First-principles data

According to r2SCAN+rVV10 and r2SCAN, W2MoSe6 in P3m1 has a polaron effective mass mp* (holes) of 1.1 m₀.

At the r2SCAN+rVV10 and r2SCAN level, GaAl4Sb5 in Imm2 shows a polaron effective mass mp* (holes) of 0.36 m₀.

At the r2SCAN+U level, orthorhombic Li2NiO2 shows a polaron effective mass mp* (holes) of 8.0 m₀.

At the r2SCAN+rVV10 and r2SCAN level, AgInTe2 in Pna2_1 shows a polaron effective mass mp* (holes) of 0.41 m₀.